First-principles data

1. ScTe in Fm-3m, cubic: LDA DOS near E<sub>F</sub> (about ±0.2 eV) 0.692 states/eV per atom, avg. Fermi velocity v<sub>F</sub> 5.946 10⁵ m/s, Voigt–Reuss–Hill shear modulus 35.77 GPa, Hill Young's modulus E<sub>H</sub> 92.80 GPa, C11 192.9 GPa, C12 18.02 GPa
2. CoIr<sub>2</sub>Ru in C2/m, monoclinic: WC DOS near E<sub>F</sub> (about ±0.2 eV) 1.168 states/eV per atom, avg. Fermi velocity v<sub>F</sub> 4.163 10⁵ m/s, spin polarisation near the Fermi level -6.21 %, largest local magnetic moment (spin contribution) 1.160 Bohr magnetons
3. PtCoFe<sub>2</sub> in R3m, rhombohedral: WC DOS near E<sub>F</sub> (about ±0.2 eV) 0.897 states/eV per atom, avg. Fermi velocity v<sub>F</sub> 3.084 10⁵ m/s, spin polarisation near the Fermi level -59.17 %, largest local magnetic moment (spin contribution) 2.813 Bohr magnetons
4. Ru2NiGe2Si in P3m1, at 3 GPa: PBE DOS near E<sub>F</sub> (about ±0.2 eV) 0.960 states/eV per atom
5. Cd3SeTe2 in P-3m1, at 1 GPa: r2SCAN DOS near E<sub>F</sub> (about ±0.2 eV) 0.244 states/eV per atom
6. ScTaGa2As2 in F222: r2SCAN DOS near E<sub>F</sub> (about ±0.2 eV) 0.364 states/eV per atom
7. PdPt<sub>3</sub>Ge<sub>2</sub>Si<sub>2</sub> in Pm, monoclinic, -0.75% biaxial strain parallel to (010): r2SCAN+rVV10 DOS near E<sub>F</sub> (about ±0.2 eV) 0.242 states/eV per atom
8. NbVO<sub>4</sub> in Cmmm, orthorhombic, -0.5% biaxial strain parallel to (001): PBE DOS near E<sub>F</sub> (about ±0.2 eV) 0.612 states/eV per atom, spin polarisation near the Fermi level 86.32 %, largest local magnetic moment (spin contribution) 1.589 Bohr magnetons, strain-induced change in total energy 0.736 meV/atom, average of the two in-plane principal stresses (tension taken as positive) -1.682 GPa
9. Pt: PBEsol DOS near E<sub>F</sub> (about ±0.2 eV) 1.867 states/eV per atom, avg. Fermi velocity v<sub>F</sub> 4.155 10⁵ m/s
10. C40 VSi<sub>2</sub>, -2.4% uniaxial deformation along [11-20], cell otherwise fixed: PBE DOS near E<sub>F</sub> (about ±0.2 eV) 0.588 states/eV per atom, strain-induced change in total energy 9.263 meV/atom, uniaxial normal stress (compression negative) -9.905 GPa
11. CsCl-type AuLi in Pm-3m, cubic: r2SCAN DOS near E<sub>F</sub> (about ±0.2 eV) 0.216 states/eV per atom
12. NiCoSi<sub>4</sub> in P4/mmm, tetragonal, +2% uniaxial deformation along [001], cell otherwise fixed: PBE DOS near E<sub>F</sub> (about ±0.2 eV) 0.217 states/eV per atom, strain-induced change in total energy 3.062 meV/atom, uniaxial normal stress (compression negative) 4.089 GPa
13. ordered Zr<sub>0.5</sub>Ti<sub>0.5</sub>Si<sub>2</sub> in Amm2, orthorhombic, -1.2% biaxial strain parallel to (001): r2SCAN DOS near E<sub>F</sub> (about ±0.2 eV) 0.199 states/eV per atom
14. BaCsSb<sub>4</sub> in Pm, monoclinic, +0.5% biaxial strain parallel to (100): PBE+D3 DOS near E<sub>F</sub> (about ±0.2 eV) 0.305 states/eV per atom
15. TiNiLi<sub>2</sub>S<sub>4</sub> in P2/m, monoclinic, +2% uniaxial deformation along [001], cell otherwise fixed: PBEsol DOS near E<sub>F</sub> (about ±0.2 eV) 0.472 states/eV per atom, spin polarisation near the Fermi level -29.96 %, largest local magnetic moment (spin contribution) 0.232 Bohr magnetons, strain-induced change in total energy 1.664 meV/atom, uniaxial normal stress (compression negative) 1.821 GPa
16. GaIn<sub>2</sub>As<sub>2</sub>Sb in P-3m1, trigonal, -1.6% biaxial strain parallel to (0001): WC DOS near E<sub>F</sub> (about ±0.2 eV) 0.474 states/eV per atom
17. NaCl-type LaSe: rSCAN DOS near E<sub>F</sub> (about ±0.2 eV) 0.570 states/eV per atom, avg. Fermi velocity v<sub>F</sub> 7.194 10⁵ m/s
18. HfTa in Cmmm, on the lattice of HfZr: PBE DOS near E<sub>F</sub> (about ±0.2 eV) 1.815 states/eV per atom
19. Cr2CN in P-6m2, -1.2% biaxial strain in the (10-10) plane: PBE DOS near E<sub>F</sub> (about ±0.2 eV) 0.445 states/eV per atom
20. AlGaNAs in P3m1, trigonal, +1.5% uniaxial strain parallel to [0001]: AM05 DOS near E<sub>F</sub> (about ±0.2 eV) 0.110 states/eV per atom
21. SnSiAs2 in P3m1: PBEsol DOS near E<sub>F</sub> (about ±0.2 eV) 0.404 states/eV per atom, avg. Fermi velocity v<sub>F</sub> 5.660 10⁵ m/s
22. PdPtSi<sub>2</sub> in Pmc2<sub>1</sub>, orthorhombic, +3.6% biaxial strain parallel to (010): MS2 DOS near E<sub>F</sub> (about ±0.2 eV) 0.248 states/eV per atom
23. beta-AlLi in Fd-3m, cubic, -1% biaxial strain parallel to (111): PBEsol DOS near E<sub>F</sub> (about ±0.2 eV) 0.175 states/eV per atom, avg. Fermi velocity v<sub>F</sub> 5.455 10⁵ m/s, strain-induced change in total energy 1.415 meV/atom, average of the two in-plane principal stresses (tension taken as positive) -1.355 GPa
24. Ti2AlC MAX phase in P63/mmc: PBE DOS near E<sub>F</sub> (about ±0.2 eV) 0.348 states/eV per atom
25. Co<sub>7</sub>Cu in P4/mmm, tetragonal: LDA DOS near E<sub>F</sub> (about ±0.2 eV) 1.199 states/eV per atom, spin polarisation near the Fermi level -70.53 %, largest local magnetic moment (spin contribution) 1.646 Bohr magnetons
26. Co<sub>2</sub>IrTi in P4/mmm, tetragonal, +0.5% biaxial strain parallel to (110): r2SCAN DOS near E<sub>F</sub> (about ±0.2 eV) 0.964 states/eV per atom, avg. Fermi velocity v<sub>F</sub> 3.171 10⁵ m/s, strain-induced change in total energy 0.859 meV/atom, average of the two in-plane principal stresses (tension taken as positive) 2.607 GPa
27. HfSi<sub>4</sub>CGe<sub>4</sub> in R3m, rhombohedral, P = 2.5 GPa: AM05 DOS near E<sub>F</sub> (about ±0.2 eV) 0.441 states/eV per atom
28. zinc-blende FeN in F-43m, +1.5% biaxial strain in the (001) plane: AM05 DOS near E<sub>F</sub> (about ±0.2 eV) 0.696 states/eV per atom, avg. Fermi velocity v<sub>F</sub> 3.474 10⁵ m/s
29. InB<sub>2</sub>P<sub>3</sub> in Fmm2, orthorhombic: rVV10 DOS near E<sub>F</sub> (about ±0.2 eV) 0.074 states/eV per atom
30. TiCoAl2 in Fm-3m, at 4.5 GPa: r2SCAN DOS near E<sub>F</sub> (about ±0.2 eV) 0.765 states/eV per atom, avg. Fermi velocity v<sub>F</sub> 2.677 10⁵ m/s, spin polarisation near the Fermi level 60.38 %
31. CoRuSi<sub>4</sub> in P4/mmm, tetragonal, P = 8 GPa: PBE DOS near E<sub>F</sub> (about ±0.2 eV) 0.394 states/eV per atom
32. CsCl-type AlRu: PBE DOS near E<sub>F</sub> (about ±0.2 eV) 0.821 states/eV per atom, avg. Fermi velocity v<sub>F</sub> 5.394 10⁵ m/s, polarization-averaged intraband plasma energy 7.692 eV, mean ρ<sub>0</sub> × λ over crystal directions 5.614 10⁻¹⁶ Ω m²